Simulation summary

Within ωB97M-V//ωB97X-D3(BJ), an intermediate complex in the gas-phase conversion of Pt(CH2CHCH2)2 and Si2H6 into Pt(CH2CHCH2)(SiH3) and SiH3CH2CHCH2 (singlet, whose only reacting bonds are the old Pt-C and the new Pt-Si) (remark: not checked against measurements) is found to have a relative enthalpy ΔH at 298 K (isolated reactants taken as zero) of -78.3 kJ/mol.
an intermediate in the gas-phase ligand-exchange reaction TiCl4 + AlH(CH3)2 → TiHCl3 + Al(CH3)2Cl (singlet, with both the old and the new bonds) was studied in ωB97M-V//ωB97X-D3(BJ) (remark: not checked against measurements), where its relative enthalpy ΔH at 298 K (isolated reactants taken as zero) equals -80.0 kJ/mol.
Within ωB97M-V//ωB97X-D3(BJ), the pre-reactive complex for gas-phase ligand exchange between Ti(CH3)Cl3 and BH3 to form TiHCl3 and BH2CH3 (singlet) (remark: not checked against measurements) is found to have a relative enthalpy ΔH at 298 K (isolated reactants taken as zero) of -60.1 kJ/mol.
the post-reaction complex of the abstraction TiCl3 + H → TiCl2 + HCl in the gas phase (triplet) was studied in PW6B95-D3(BJ)//ωB97X-D3(BJ) (remark: not checked against measurements), where its relative enthalpy ΔH at 298 K (isolated reactants taken as zero) equals -45.4 kJ/mol.
the product complex of the gas-phase protolysis Co(tmeda)Cl2 + HI → Co(tmeda)ClI + HCl (quartet; tmeda: tetramethylethylenediamine) was studied in PW6B95-D3(BJ)//ωB97X-D3(BJ) (remark: not checked against measurements), where its relative enthalpy ΔH at 298 K (isolated reactants taken as zero) equals -47.5 kJ/mol.
Within ωB97M-V//ωB97X-D3(BJ), the product complex of the gas-phase protolysis IrCl(CO)3 + CH3OH → Ir(CH3O)(CO)3 + HCl (singlet) (remark: not checked against measurements) is found to have a relative enthalpy ΔH at 298 K (isolated reactants taken as zero) of 51.8 kJ/mol.
Within ωB97M-V//ωB97X-D3(BJ), the reactant complex of the gas-phase reaction Si(CH3)2(N(CH3)2)2 + Si(NH2)(OSiH3)3 → Si(CH3)2(N(CH3)2)(NHSi(OSiH3)3) + HN(CH3)2 (singlet; second reactant: a molecular model of an amino group on oxide; surface modeled: silicon oxynitride) (remark: not checked against measurements) is found to have a relative enthalpy ΔH at 298 K (isolated reactants taken as zero) of -32.0 kJ/mol.
an intermediate of the gas-phase oxidative addition Rh(acac)(CO) + CH4 → RhH(acac)(CH3)(CO) (singlet, with both the old and the new bonds; acac: acetylacetonate) was studied in ωB97M-V//ωB97X-D3(BJ) (remark: not checked against measurements), where its relative enthalpy ΔH at 298 K (isolated reactants taken as zero) equals -56.2 kJ/mol.
the product complex of the gas-phase protolysis Mo(N(CH3)2)4 + HCl → Mo(N(CH3)2)3Cl + HN(CH3)2 (singlet) was studied in ωB97M-V//ωB97X-D3(BJ) (remark: not checked against measurements), where its relative enthalpy ΔH at 298 K (isolated reactants taken as zero) equals -118.1 kJ/mol.
Within r²SCAN-D4//ωB97X-D3(BJ), an intermediate of the gas-phase ligand exchange Ni(acac)2 + AlH3 → NiH(acac) + AlH2(acac) (triplet, with both the old and the new bonds; acac: acetylacetonate) (remark: not checked against measurements; a ground state's spin is unsure) is found to have a relative enthalpy ΔH at 298 K (isolated reactants taken as zero) of -161.6 kJ/mol.
the product complex of the gas-phase protolysis Rh(C2H4)2Cp + HI → Rh(C2H4)2I + CpH (singlet) was studied in r²SCAN-D4//ωB97X-D3(BJ) (remark: not checked against measurements), where its relative enthalpy ΔH at 298 K (isolated reactants taken as zero) equals -30.7 kJ/mol.
the product complex for the gas-phase ligand-exchange reaction ZrF4 + SiH2Cl2 → ZrClF3 + SiH2ClF (singlet) was studied in r²SCAN-D4//ωB97X-D3(BJ) (remark: not checked against measurements), where its relative enthalpy ΔH at 298 K (isolated reactants taken as zero) equals -55.1 kJ/mol.
Within PW6B95-D3(BJ)//ωB97X-D3(BJ), the reactant complex of the gas-phase ligand exchange Cu(dmap)2 + BH3 → CuH(dmap) + BH2OCH(CH2N(CH3)2)(CH3) (doublet; dmap: 1-dimethylamino-2-propoxide) (remark: not checked against measurements) is found to have a relative enthalpy ΔH at 298 K (isolated reactants taken as zero) of -158.7 kJ/mol.
Within r²SCAN-D4//ωB97X-D3(BJ), the product complex for the gas-phase ligand-exchange reaction RhCl(PF3)2 + AlH3 → RhH(PF3)2 + AlH2Cl (singlet) (remark: not checked against measurements) is found to have a relative enthalpy ΔH at 298 K (isolated reactants taken as zero) of -281.0 kJ/mol.
the entrance-channel complex of the gas-phase TiCl4 + CH3 → TiCl3 + CH3Cl abstraction (doublet) was studied in r²SCAN-D4//ωB97X-D3(BJ) (remark: not checked against measurements), where its relative enthalpy ΔH at 298 K (isolated reactants taken as zero) equals -3.5 kJ/mol.
Within r²SCAN-D4//ωB97X-D3(BJ), the product complex of the gas-phase reaction Ru(C2H5)Cp(CO)2 + Si(O)(OSiH3)3 → Ru(CH3CH)Cp(CO)2 + Si(OH)(OSiH3)3 (doublet; second reactant: a molecular model of a non-bridging oxygen, which is an Si-O radical; surface modeled: silica) (remark: not checked against measurements) is found to have a relative enthalpy ΔH at 298 K (isolated reactants taken as zero) of -158.0 kJ/mol.
an intermediate of the gas-phase oxidative addition Ru(acac)2(CO) + H2 → RuH2(acac)2(CO) (singlet, with both the old and the new bonds; acac: acetylacetonate) was studied in PBE0-D3(BJ)//ωB97X-D3(BJ) (remark: not checked against measurements), where its relative enthalpy ΔH at 298 K (isolated reactants taken as zero) equals -49.2 kJ/mol.
Within ωB97M-V//ωB97X-D3(BJ), the gas-phase adduct of CoCl2 with NH3 preceding oxidative addition to form CoH(NH2)Cl2 (quartet) (remark: not checked against measurements) is found to have a relative enthalpy ΔH at 298 K (isolated reactants taken as zero) of -112.8 kJ/mol.
Within PW6B95-D3(BJ)//ωB97X-D3(BJ), the reactant-side complex (gas-phase protolysis, Ga(C2H5)3 + HCOOH → Ga(C2H5)2(HCOO) + C2H6) (singlet) (remark: not checked against measurements) is found to have a relative enthalpy ΔH at 298 K (isolated reactants taken as zero) of -45.9 kJ/mol.
Within r²SCAN-D4//ωB97X-D3(BJ), an intermediate in the gas-phase ligand-exchange reaction AlF3 + Al(CH3)3 → Al(CH3)F2 + Al(CH3)2F (singlet, with both the old and the new bonds) (remark: not checked against measurements) is found to have a relative enthalpy ΔH at 298 K (isolated reactants taken as zero) of -172.5 kJ/mol.
the product complex of the gas-phase silylation MoCl4 + Si2H6 → Mo(SiH3)Cl3 + SiH3Cl (triplet) was studied in PBE0-D3(BJ)//ωB97X-D3(BJ) (remark: not checked against measurements), where its relative enthalpy ΔH at 298 K (isolated reactants taken as zero) equals -9.9 kJ/mol.
Within ωB97M-V//ωB97X-D3(BJ), the entrance complex for the SnCl + HCl abstraction channel of the gas-phase H + SnCl2 reaction (doublet) (remark: not checked against measurements) is found to have a relative enthalpy ΔH at 298 K (isolated reactants taken as zero) of -105.7 kJ/mol.
Within PBE0-D3(BJ)//ωB97X-D3(BJ), the reactant complex of the gas-phase silylation CuCl + SiHCl3 → Cu(SiCl3) + HCl (singlet) (remark: not checked against measurements) is found to have a relative enthalpy ΔH at 298 K (isolated reactants taken as zero) of -81.2 kJ/mol.
the product complex for the gas-phase ligand-exchange reaction RhF6 + SiH2Cl2 → RhClF5 + SiH2ClF (quartet) was studied in PBE0-D3(BJ)//ωB97X-D3(BJ) (remark: not checked against measurements), where its relative enthalpy ΔH at 298 K (isolated reactants taken as zero) equals -157.6 kJ/mol.
Within PW6B95-D3(BJ)//ωB97X-D3(BJ), the reactant complex of the gas-phase reaction HfCpCl3 + Si(OH)(OSiH3)3 → Hf(OSi(OSiH3)3)Cl3 + CpH (singlet; second reactant: a molecular model of a lone silanol; surface modeled: silica) (remark: not checked against measurements) is found to have a relative enthalpy ΔH at 298 K (isolated reactants taken as zero) of -67.8 kJ/mol.
the reactant complex of the gas-phase ligand exchange SiH3N(CH3)2 + BCl3 → SiH2ClN(CH3)2 + BHCl2 (singlet) was studied in PW6B95-D3(BJ)//ωB97X-D3(BJ) (remark: not checked against measurements), where its relative enthalpy ΔH at 298 K (isolated reactants taken as zero) equals -97.1 kJ/mol.
the gas-phase adduct of Pt(CH3)2 with CH3OH preceding oxidative addition to form PtH(CH3O)(CH3)2 (singlet) was studied in r²SCAN-D4//ωB97X-D3(BJ) (remark: not checked against measurements), where its relative enthalpy ΔH at 298 K (isolated reactants taken as zero) equals -58.7 kJ/mol.
Within PW6B95-D3(BJ)//ωB97X-D3(BJ), the reactant complex of the gas-phase abstraction Ru(EtCp)(dmpd) + CH3 → Ru(cyclo[C(CH2CH2)CHCHCHCH])(dmpd) + CH4 (doublet; dmpd: 2,4-dimethylpentadienyl) (remark: not checked against measurements) is found to have a relative enthalpy ΔH at 298 K (isolated reactants taken as zero) of -26.4 kJ/mol.
Within ωB97M-V//ωB97X-D3(BJ), an intermediate of the gas-phase silylation Rh(CH2CHCHCH2)Cp + SiH4 → Rh(CH2CHCHCH2)(SiH3) + CpH (singlet, whose only reacting bonds are the old Rh-C and the new Rh-Si, off the path) (remark: not checked against measurements) is found to have a relative enthalpy ΔH at 298 K (isolated reactants taken as zero) of -25.8 kJ/mol.
Within PBE0-D3(BJ)//ωB97X-D3(BJ), the pre-reactive complex for gas-phase ligand exchange between IrCl3 and Si2H6 to form IrHCl2 and SiH3SiH2Cl (triplet) (remark: not checked against measurements; strong spin-orbit coupling is left out) is found to have a relative enthalpy ΔH at 298 K (isolated reactants taken as zero) of -138.6 kJ/mol.
Within r²SCAN-D4//ωB97X-D3(BJ), the product complex for the gas-phase ligand-exchange reaction InF3 + BH3 → InHF2 + BH2F (singlet) (remark: not checked against measurements) is found to have a relative enthalpy ΔH at 298 K (isolated reactants taken as zero) of -241.7 kJ/mol.
the gas-phase adduct of IrCl3 with HCl preceding oxidative addition to form IrHCl4 (triplet) was studied in PW6B95-D3(BJ)//ωB97X-D3(BJ) (remark: not checked against measurements; strong spin-orbit coupling is left out), where its relative enthalpy ΔH at 298 K (isolated reactants taken as zero) equals -54.6 kJ/mol.